Simulation summary

1. Y3PbC in #221: r2SCAN mass density 6.82 g/cm³, DOS at the Fermi level 0.45 per eV per atom
2. Zn(OH)Br in #4: r2SCAN+rVV10 calculated energy gap 3.6 eV
3. Li3Ca4RhN4 in Cmmm: r2SCAN maximum local magnetic moment 0.84 Bohr magnetons, saturation magnetisation μ_0M_s 0.00 T, energy gain of the FM state over the most stable alternative spin configuration -40 meV per magnetic atom
4. Zn3ScGaO6 in #160: G0W0 from r2SCAN smallest direct energy gap from single-shot GW with r²SCAN orbitals and eigenvalues 3.89 eV, ΔEg (direct minus fundamental, G0W0 from r²SCAN) 0.00 eV